When SrZr(BO3)2 (R-3, rhombohedral) is calculated with an optimally tuned hybrid with spin-orbit coupling, the calculated energy band gap is 7.97 eV.

We ran r2SCAN+rVV10 on Cu2ZnSnTe2Se2 (Fmm2) and found that its shear modulus G is 25 GPa and its Young's modulus is 65 GPa.